First-principles data

ωB97X-D3(BJ) predicts that gaseous TiCl4(CO) (name: carbonyltetrachlorotitanium) has a minimum Ti–Cl distance between central atom and ligand of 2.159 Å, a maximum centre-to-ligand Ti–Cl distance of 2.180 Å, a Ti–C interatomic distance of 2.693 Å, a smallest C–Ti–Cl bond angle of 79 degrees, a maximum C-Ti-Cl angle of 180 degrees and a narrowest Cl–Ti–Cl angle of 101 degrees.